Computed values

Calculations on a neutral W vacancy in W4Mo (I4/m) (25-atom cell) with r²SCAN yield a mean outward shift of the defect site's first shell of neighbours of -0.016 Å and a largest shift of a host atom of 0.025 Å.
Calculations on a neutral Rh-on-Pd antisite (RhPd) in Ga1 Pd1 Rh1 Zn1 (P4mm, no. 99) (periodic cell with 32 atoms) with r²SCAN yield a mean outward shift of the defect site's first shell of neighbours of -0.009 Å and a largest shift of a host atom of 0.044 Å.
Calculations on a neutral Ag vacancy (VAg) in Ag1 Hf2 Zn2 (P4/mbm, no. 127) (periodic cell with 30 atoms) with r²SCAN yield a mean outward shift of the defect site's first shell of neighbours of -0.079 Å and a largest shift of a host atom of 0.111 Å.
Calculations on a neutral Cs vacancy (VCs) (13-fold site) in As2 Cs3 Na3 (R-3m, no. 166) (periodic cell with 32 atoms) with r²SCAN yield a mean outward shift of the defect site's first shell of neighbours of -0.253 Å and a largest shift of a host atom of 1.191 Å.
With r²SCAN, we obtain for a neutral Zr vacancy (VZr) in Cu2 Si4 Ti1 Zr1 (P4mm, no. 99) (periodic cell with 32 atoms) a mean outward shift of the defect site's first shell of neighbours of -0.038 Å and a largest shift of a host atom of 0.104 Å.
Calculations on a neutral Te-on-Se antisite (TeSe) (site 3 of 3) in Pb7 S3 Se3 Te1 (P1, no. 1) (periodic cell with 28 atoms) with HSE06 yield a mean outward shift of the defect site's first shell of neighbours of 0.093 Å and a largest shift of a host atom of 0.100 Å.
Calculations on a neutral Ca-on-Bi antisite (CaBi) in Bi1 Ca4 O1 Pt1 (I4mm, no. 107) (periodic cell with 35 atoms) with r²SCAN yield a mean outward shift of the defect site's first shell of neighbours of 0.311 Å and a largest shift of a host atom of 0.519 Å.
With r²SCAN, we obtain for a neutral Co-on-Ni antisite (CoNi) in inverse spinel NiCo₂O₄ (Imma, no. 74) (periodic cell with 28 atoms) a mean outward shift of the defect site's first shell of neighbours of -0.051 Å and a largest shift of a host atom of 0.123 Å.
With r²SCAN, we obtain for a neutral Cr-on-Zr antisite (CrZr) in Cr1 N3 Ti1 Zr1 (I4mm, no. 107) (periodic cell with 30 atoms) a mean outward shift of the defect site's first shell of neighbours of -0.063 Å and a largest shift of a host atom of 0.094 Å.
With r²SCAN, we obtain for a neutral C vacancy (Vac(C)) in Al1 Au1 C2 V4 (P-6m2, no. 187) (periodic cell with 32 atoms) a mean outward shift of the defect site's first shell of neighbours of -0.027 Å and a largest shift of a host atom of 0.064 Å.
With r²SCAN, we obtain for a neutral C vacancy in Y2CSe (P63/mmc) (32-atom cell) a mean outward shift of the defect site's first shell of neighbours of 0.111 Å and a largest shift of a host atom of 0.114 Å.
With r²SCAN, we obtain for a neutral Y-on-Mg antisite (YMg) (next to 10 Mg and 2 Y) in Mg14 Sn1 Y1 (P-6m2, no. 187) (periodic cell with 32 atoms) a mean outward shift of the defect site's first shell of neighbours of 0.047 Å and a largest shift of a host atom of 0.152 Å.